We ran r2SCAN with independent particles and G0W0's gap, at 157 nm on orthorhombic Be1 F1 H1 O1 in Pmn2₁, orthorhombic (gap: G0W0, wavelength: 157, thickness: 500) and found that its n(157 nm) is 1.50 and its birefringence value (Δn) at λ = 157 nm is 0.058.